First-principles data

compound & symmetry & case & method & remark & result \\
\hline
LiCuSiS3(010) & #9 & against: water & HSE06, as a correction to r2SCAN+rVV10 & a learned potential puts a cut that couldn't be used 0.08 J/m² lower & ionisation energy calculated with HSE06 6.08 eV; electron affinity χ calculated with HSE06 2.92 eV \\
SrNi7Al8 & #194 & - & DFT-r2SCAN & - & average volume per atom 14.1 Å³/atom \\